Sn2As2Se5 [P3m1]
functional: r2SCAN+rVV10
total energy with respect to the P-3m1 configuration with 29% unlike-atom pairs: -4.688 meV per atom

Sn2In2Te5 [P3m1], 36% unlike-species pairs, P3m1 ordering
functional: rMS-RPBEl
remark: doubtful: it includes the strain energy of another functional's geometry
total energy with respect to the P-3m1 configuration with 29% unlike-atom pairs: -0.945 meV per atom

Pb2Bi2S5 [P3m1], P3m1 order with 36% unlike pairs
functional: rev-vdW-DF2
total energy with respect to the P-3m1 configuration with 29% unlike-atom pairs: 21.89 meV per atom